Simulation summary

K2NiMnCl6 (P4/mbm) (transition: Néel) was studied in r2SCAN+U+rVV10 fit to orders, mean field, where its molecular-field Néel point (fit to ordered spin states) equals 406 K. Within r2SCAN+U fit to orders, mean field, tetragonal RbKFe₂F₆ (I422, tetragonal) (transition: Néel) is found to have a molecular-field Néel point (fit to ordered spin states) of 131 K. rhombohedral Mn₄As₂Te (R3̄m, rhombohedral) (transition: Néel) was studied in r2SCAN+rVV10 fit to orders, mean field, where its molecular-field Néel point (fit to ordered spin states) equals 812 K. Within r2SCAN+U fit to orders, mean field, orthorhombic potassium trifluoroferrate(II) (KFeF₃) (Cmmm, orthorhombic) is found to have a molecular-field Néel point (fit to ordered spin states) of 162 K. Within r2SCAN fit to orders, mean field, tetragonal LiMnAs (P4/nmm, tetragonal) (transition: Néel) is found to have a molecular-field Néel point (fit to ordered spin states) of 1319 K. orthorhombic RbCoO₂ (Pna2₁, orthorhombic) (transition: Néel) was studied in r2SCAN+U fit to orders, where its molecular-field Néel point (fit to ordered spin states) equals 1086 K, its Curie–Weiss temperature ΘCW from exchange parameters fitted to magnetic orderings equals -1180 K, its magnon band width W_mag (fit to spin configurations) equals 139 meV and its spin-wave velocity (total-energy mapping) equals 43.4 km/s. Within r2SCAN+rVV10 fit to orders, monoclinic RbRuBrF₅ (P2₁/m, monoclinic) (transition: Néel) is found to have a molecular-field Néel point (fit to ordered spin states) of 253 K and a Curie–Weiss temperature ΘCW from exchange parameters fitted to magnetic orderings of -374 K. Within r2SCAN+U+rVV10 fit to orders, mean field, cubic potassium hexachloromanganate(IV) (K₂MnCl₆) (Fm3̄m, cubic) is found to have a molecular-field Néel point (fit to ordered spin states) of 9 K. Within r2SCAN+U fit to orders, monoclinic MnSO₄·H₂O (C2/c, monoclinic) (transition: Néel) is found to have a molecular-field Néel point (fit to ordered spin states) of 23 K, a Curie–Weiss temperature ΘCW from exchange parameters fitted to magnetic orderings of -25 K, a magnon band width W_mag (fit to spin configurations) of 2 meV and a spin-wave velocity (total-energy mapping) of 1.2 km/s. Experimentally, MnSO4·H2O (C2/c) has a Curie-Weiss temperature of -26 K (powder, magnetic susceptibility). Within r2SCAN+U fit to orders, mean field, monoclinic Rb₃Co₂O₅ (C2/m, monoclinic) (transition: Néel) is found to have a molecular-field Néel point (fit to ordered spin states) of 1215 K. Within r2SCAN+U fit to orders, orthorhombic Sr₃Fe₂SiO₈ (Pmc2₁, orthorhombic) (transition: Néel) is found to have a molecular-field Néel point (fit to ordered spin states) of 1126 K, a Curie–Weiss temperature ΘCW from exchange parameters fitted to magnetic orderings of -1339 K, a magnon band width W_mag (fit to spin configurations) of 116 meV and a spin-wave velocity (total-energy mapping) of 39.8 km/s. Within r2SCAN fit to orders, mean field, rhombohedral Ba₃Ir₂O₉ (R3̄m, rhombohedral) (transition: Néel) is found to have a molecular-field Néel point (fit to ordered spin states) of 426 K. Within r2SCAN+U+rVV10 fit to orders, mean field, orthorhombic sodium tetrachloroferrate(III) (NaFeCl₄) (P2₁2₁2₁, orthorhombic) is found to have a molecular-field Néel point (fit to ordered spin states) of 17 K. Within r2SCAN+U fit to orders, trigonal BaCoWO₆ (P312, trigonal) (transition: Néel) is found to have a molecular-field Néel point (fit to ordered spin states) of 9 K, a Curie–Weiss temperature ΘCW from exchange parameters fitted to magnetic orderings of 0.0 K, a magnon band width W_mag (fit to spin configurations) of 7 meV and a spin-wave velocity (total-energy mapping) of 2.0 km/s. cubic K₂HgPdF₆ (Fm3̄m, cubic) (transition: Néel) was studied in r2SCAN fit to orders, where its molecular-field Néel point (fit to ordered spin states) equals 148 K, its Curie–Weiss temperature ΘCW from exchange parameters fitted to magnetic orderings equals -380 K, its magnon band width W_mag (fit to spin configurations) equals 71 meV and its spin-wave velocity (total-energy mapping) equals 47.4 km/s. monoclinic CoMnF₆ (P2/c, monoclinic) (transition: Néel) was studied in r2SCAN+U fit to orders, where its molecular-field Néel point (fit to ordered spin states) equals 422 K, its Curie–Weiss temperature ΘCW from exchange parameters fitted to magnetic orderings equals -385 K, its magnon band width W_mag (fit to spin configurations) equals 61 meV and its spin-wave velocity (total-energy mapping) equals 16.7 km/s. Within r2SCAN fit to orders, Ba2Mn2O5 (C2) (transition: Néel) is found to have a molecular-field Néel point (fit to ordered spin states) of 532 K, a Curie–Weiss temperature ΘCW from exchange parameters fitted to magnetic orderings of -299 K, a magnon band width W_mag (fit to spin configurations) of 86 meV and a spin-wave velocity (total-energy mapping) of 16.0 km/s. MnH2F4 (Fdd2) (transition: Néel) was studied in r2SCAN+U fit to orders, mean field, where its molecular-field Néel point (fit to ordered spin states) equals 42 K. Within r2SCAN+U+rVV10 fit to orders, mean field, cubic potassium manganese trichloride is found to have a molecular-field Néel point (fit to ordered spin states) of 175 K. tetragonal KSr₂GdTe₄ (I4/mmm, tetragonal) (transition: Néel) was studied in r2SCAN+rVV10 fit to orders, mean field, where its molecular-field Néel point (fit to ordered spin states) equals 21 K. cubic perovskite TlMnCl3 (Pm-3m) (transition: Néel) was studied in r2SCAN+U+rVV10 fit to orders, mean field, where its molecular-field Néel point (fit to ordered spin states) equals 174 K. Within r2SCAN+U fit to orders, monoclinic FeCrO₃ (P2₁/c, monoclinic) (transition: Néel) is found to have a molecular-field Néel point (fit to ordered spin states) of 684 K and a Curie–Weiss temperature ΘCW from exchange parameters fitted to magnetic orderings of -778 K. monoclinic CoMoO(PO₄) (C2/c, monoclinic) (transition: Néel) was studied in r2SCAN+U fit to orders, where its molecular-field Néel point (fit to ordered spin states) equals 205 K, its Curie–Weiss temperature ΘCW from exchange parameters fitted to magnetic orderings equals -84 K, its magnon band width W_mag (fit to spin configurations) equals 46 meV and its spin-wave velocity (total-energy mapping) equals 11.6 km/s. Within r2SCAN fit to orders, mean field, tetragonal Ba₂Ca₂Fe₄O₉ (I4/mmm, tetragonal) (transition: Néel) is found to have a molecular-field Néel point (fit to ordered spin states) of 993 K. orthorhombic BaMnSbAs (Imm2, orthorhombic) (transition: Néel) was studied in r2SCAN fit to orders, mean field, where its molecular-field Néel point (fit to ordered spin states) equals 1117 K. Within r2SCAN+rVV10 fit to orders, mean field, monoclinic RuTcI₄Cl₂ (C2/m, monoclinic) (transition: Néel) is found to have a molecular-field Néel point (fit to ordered spin states) of 151 K. orthorhombic AgPdF₃ (Imma, orthorhombic) (transition: Néel) was studied in r2SCAN fit to orders, mean field, where its molecular-field Néel point (fit to ordered spin states) equals 791 K. orthorhombic Sr₂CoCrO₅ (Ima2, orthorhombic) (transition: Néel) was studied in r2SCAN+U fit to orders, where its molecular-field Néel point (fit to ordered spin states) equals 429 K, its Curie–Weiss temperature ΘCW from exchange parameters fitted to magnetic orderings equals -479 K, its magnon band width W_mag (fit to spin configurations) equals 74 meV and its spin-wave velocity (total-energy mapping) equals 21.1 km/s. Within r2SCAN+U+rVV10 fit to orders, mean field, tetragonal Cs₂CoCl₅ (P4/mmm, tetragonal) is found to have a molecular-field Néel point (fit to ordered spin states) of 205 K. monoclinic FeGa₄N₅ (C2, monoclinic) (transition: Néel) was studied in r2SCAN+rVV10 fit to orders, mean field, where its molecular-field Néel point (fit to ordered spin states) equals 1764 K. Within r2SCAN fit to orders, mean field, Tl3OsO5 (Pmma) (transition: Néel) is found to have a molecular-field Néel point (fit to ordered spin states) of 83 K. CoAs2O4 (P42/mbc) (transition: Néel) was studied in r2SCAN+U fit to orders, where its molecular-field Néel point (fit to ordered spin states) equals 80 K, its Curie–Weiss temperature ΘCW from exchange parameters fitted to magnetic orderings equals 37 K, its magnon band width W_mag (fit to spin configurations) equals 24 meV and its spin-wave velocity (total-energy mapping) equals 2.9 km/s.